DFT results

## (11-20)-oriented BaCa<sub>2</sub>In<sub>2</sub>Mg<sub>2</sub> surface in No. 166, 10.2 Å thick film
DFT-HSE06 results
calculated E<sub>gap</sub>: 0.00 eV

## Ag8Ge in I4/mmm, (100) surface, 8.6 Å film
DFT-HSE06 results
calculated E<sub>gap</sub>: 0.00 eV

## Na2LiCoH6, (110) film, about 7 Å thick, with F for the outermost H
DFT-PBEsol results
calculated E<sub>gap</sub>: 1.05 eV

## (100)-oriented NbSn<sub>2</sub> surface in No. 139, 9.1 Å thick film
AM05 results
calculated E<sub>gap</sub>: 0.00 eV
observed: bulk NbSn2 (Fddd): band gap = 0 eV (a metal, no gap)

## Hf2ZrSSe3Te2 in Cm
HSE03 results
calculated E<sub>gap</sub>: 0.26 eV

## ZrCoGe in Pnma, (001) surface, 10.7 Å film
HSEsol results
calculated E<sub>gap</sub>: 0.00 eV

## (100)-oriented Ag<sub>2</sub>F<sub>8</sub>Rh surface in No. 12, 9.6 Å thick film
PBEsol+DMFT results
calculated E<sub>gap</sub>: 0.00 eV

## RbKPtTe2 in Imm2
sX-LDA results
calculated E<sub>gap</sub>: 1.10 eV

## (11-20)-oriented AgAu<sub>2</sub>CoIn surface in No. 156, 8.7 Å thick film
HISS results
calculated E<sub>gap</sub>: 0.00 eV

## CdHg2S3 in Cc, (010) surface, 12.4 Å film
HISS+SOC results
calculated E<sub>gap</sub>: 1.91 eV

## (010)-oriented CrIrNi surface in No. 11, 6.2 Å thick film
DFT-r2SCAN results
calculated E<sub>gap</sub>: 0.00 eV

## Nb3W2Mo in P4mm, (110) surface, 6.8 Å film
HSE12+SOC results
calculated E<sub>gap</sub>: 0.00 eV